Simulation summary

At the ωB97M-V/SMD//B3LYP-D4 level, HF2⁻/NH4⁺ attack on the Si–O bond of Si(NH2)(OH)2–OSiH3 (SiON cluster model) in water (3 more waters included explicitly, 1 mol dm⁻³ etchant with its components already associated, proceeds associatively) (remark: this method missed its lab check; probably overstates the barrier, as another protonated group would leave first; a lower path may exist) shows a Gibbs energy barrier at 25 °C (largest rise from the reactants or any minimum reached first) of 57.5 kJ/mol and a log10 of the Eyring rate per bond in s⁻¹ (25 °C, 1 mol/L of preassociated etchant) of 2.7. According to r²SCAN+rVV10//rev-vdW-DF2, the surface reaction (CH3)3CNH2(ads) + O(ads) → (CH3)3CNH(ads) + OH(ads) on Mo(110) bearing 10.7 preadsorbed O per nm² (in-plane cell area 1.12 nm²) (remark: the same calculation in rev-vdW-DF2 missed its lab check on clean surfaces' barriers; the layer has a lower arrangement that the search missed; the layer rearranges into a higher form than its reference, and a lower one may exist) has an activation barrier from the separately adsorbed reactants of 1.13 eV and an energy of the transition state less that on the clean surface, both relative to the gas of 0.63 eV. At the harmonic transition-state theory on rev-vdW-DF2 level, dissociation of adsorbed cyclo[CH(CH2CH3)CH2CH2CH2CH2] into cyclo[C(CH2CH3)CH2CH2CH2CH2]* and H* on Al/Ru-terminated RuAl(110) (remark: this method missed its lab check on barriers) shows a log10 of the forward rate constant in s⁻¹ (200 °C) of 3.7, a log10 of the forward rate constant in s⁻¹ (300 °C) of 5.3, a log10 of the forward rate constant in s⁻¹ (400 °C) of 6.4, a log10 of the backward rate constant in s⁻¹ (300 °C, per site at unit coverages) of 6.5 and a log10 of the reaction probability per collision from the gas (300 °C) of -3.2. At the r2SCAN level, a defect pair of a Mg atom occupying a Zr lattice site and a N atom occupying an O lattice site (MgZr–NO) in monoclinic zirconia (charge +3, at a 3-fold site of O, C1 symmetry, local vibrational mode: the highest of 3) (remark: its lab check passed, but had no case like this) shows an isotope shift of the harmonic wavenumber (¹⁵N in place of ¹⁴N at the defect's N) of -23.8 cm-1 and an isotope shift of the harmonic wavenumber (¹⁸O in place of ¹⁶O at an O 1.26 Å from the defect's N) of -22.2 cm-1. According to rev-vdW-DF2, an ordered monolayer of the carboxylic acid C13H26O2 (R-COOH → RCOO* + H*, R = dodecyl, H* on a surface anion) on bare β-Ga2O3(010) (remark: not checked against measurements; the uncoated surface has a lower, rebuilt form; a small difference, which magnifies errors) has a reaction energy per added molecule (on going from 1.46 to 2.91 per nm², negative if favourable) of -2.8 eV and a reaction energy per added molecule (on going from 2.91 to 4.37 per nm², negative if favourable) of -3.1 eV. According to r2SCAN, Al diffusion along the coincidence interface of Cu(111) with N-terminated wurtzite AlN(000-1) (commensurate 13:9 interface supercell, rotated 13.9°, AlN strained -2.2%/-2.2%) (remark: this method missed its lab check; an idealized interface; the cell's two interfaces act on each other across the thin layer) has a migration barrier of the pair of substitutional Al and a vacancy on Cu sites (along [-101]) of 1.33 eV, a migration barrier of the pair of substitutional Al and a vacancy on Cu sites (along [1-21]) of 1.33 eV, a migration barrier of the Al interstitial or interstitialcy (along [-101]) of 0.78 eV and a migration barrier of the Al interstitial or interstitialcy (along [1-21]) of 0.78 eV. At the ωB97X-D3(BJ) level, the transition state for the gas-phase ligand-exchange reaction RuH(O)F3 + BH3 → RuH2(O)F2 + BH2F (on the singlet potential energy surface) shows a Ru-F distance (breaking bond) of 1.86 Å, a Ru-F Mayer bond order (breaking bond) of 0.67, a B-H distance (breaking bond) of 1.20 Å, a B-H Mayer bond order (breaking bond) of 0.97, a Ru-H distance (forming bond) of 3.68 Å and a Ru-H Mayer bond order (forming bond) of 0.00. At the r2SCAN level, a defect pair of a Ga-on-As antisite and a Mg atom occupying a Ga lattice site (GaAs–MgGa) in gallium arsenide (charge state -1) (remark: such values missed their lab check, which had only other elements; one k-point can split like atoms by about 0.3 eV) shows an initial-state Ga 2p binding-energy shift from the perfect crystal (one atom 1.5 Å from the defect's centre) of -0.98 eV, an initial-state Ga 2p binding-energy shift from the perfect crystal (mean over 2 atoms 2.9 Å from the defect's centre) of -0.73 eV, an initial-state Ga 2p binding-energy shift from the perfect crystal (one atom 3.0 Å from the defect's centre) of -0.75 eV, an initial-state Ga 2p binding-energy shift from the perfect crystal (mean over 2 atoms 4.3 Å from the defect's centre) of -0.29 eV and an initial-state Ga 2p binding-energy shift from the perfect crystal (mean over 3 atoms 5.2 Å from the defect's centre) of -0.15 eV. At the HSE06 on r²SCAN geometries level, an O atom (bonded to 1 In and 3 Zn; 3.47 Å from the defect) at two interstitial H from a split H2 (charge 0; as one H on metal and a hydroxyl; the metals nearest to either H are Zn at 1.7 Å, Zn at 1.7 Å, Zn at 2.3 Å, Zn at 2.4 Å and Zn at 2.6 Å) in amorphous In-Zn-O with In:Zn = 1:5 (remark: such values missed their lab check; a learned potential made the glass) shows a quadrupole coupling C_Q of ¹⁷O of -2.77 MHz. At the transition-state theory on r²SCAN+rVV10 level, the reaction Si-O + NH3 → Si-NH2 + H-O of one molecule with one Si-O bond in Zn2SiO4 in the amorphous state (attack at Si with 4 O nearest neighbors, breaking a typical 1.61 Å bond to O, which has 1 Si and 2 Zn neighbors and bond angles of 108° and 143° with that bond) (remark: not checked against measurements; a learned potential made the glass; other bonds change too; the search is unsure in glasses with a metal; includes the molecule's move from another atom, where it may react more easily; the attacked bond doesn't fully break; no tunnelling or back reaction) shows a log10 of the rate constant in s⁻¹ (once the molecule is beside the bond, 400 °C) of 0.6 and a log10 of the rate constant in s⁻¹ (once the molecule is beside the bond, 900 °C) of 6.0. At the ωB97X-D3(BJ) level, the gas-phase reaction Ta(CH3O)2(CH3)Cl2 + CH3OH → Ta(CH3O)3Cl2 + CH4 shows a Ta-O distance (new bond in the first product) of 1.86 Å, a Ta-O Mayer bond order (new bond in the first product) of 1.19, a Hirshfeld charge on the Ta in the first product of 0.79 e, a H-C distance (new bond in the second product) of 1.10 Å and a H-C Mayer bond order (new bond in the second product) of 1.00. According to r²SCAN+rVV10//rev-vdW-DF2, SiH3SiH2SiH2 adsorbed on Si-terminated tetragonal MoSi2(112) precovered with 1.8 C6H6 per nm² (1.65 nm² cell) (remark: the same calculation in rev-vdW-DF2 missed its lab check on clean surfaces; an adsorbed state may be short-lived; the clean surface's cell may differ in width) has a change in adsorption energy from the clean surface (positive if weaker) of 0.27 eV.